hafnium nickel silicide (HfNiSi) in R$\bar{3}$m, rhombohedral, (10$\bar{1}$1) surface plane, 10.5 Å slab; r2SCAN; mean distance to the nearest neighbour: 2.396 Å; distance between the film's outermost nuclei: 9.467 Å; shortest distance between two atoms: 2.213 Å